DFT results

Compound	Space group	Theory	Result
In2USnBr8	P-1	hybrid DFT (HSE06)	largest unsigned sphere-projected magnetic moment among uranium sites 1.94 Bohr magnetons
triclinic Ca₄Zn₃FeSi₈O₂₄	P1	r²SCAN+U	shortest Si–O distance 1.59 Å; shortest Fe–O distance 2.06 Å; shortest Zn–O distance 2.06 Å; shortest Ca–O distance 2.32 Å